Simulation summary

RPBE//r2SCAN+rVV10 gives the reaction O-W(NtBu)2(NMe2)* + H2O → O-W(NtBu)2(OH)* + HNMe2 (co-reactant's ligand exchange; following O-H* + W(NtBu)2(NMe2)2 → O-W(NtBu)2(NMe2)* + HNMe2; the grafted W is bonded to two O of the surface) on monoclinic HfO2(-111) with hydroxyl coverages of 2.3 OH/nm² (terminal) and 2.3 OH/nm² (bridging) (surface supercell of 1.31 nm²) (remark: r2SCAN+rVV10 missed its lab check on barriers; a higher saddle may lie on the way; the barrier may be largely the molecule's release from another site) a transition-state energy relative to the adsorbed state of 1.70 eV, a saddle-point energy relative to the separated reactants of 1.15 eV and an Eb,rev referenced to the adsorbed products of 1.62 eV.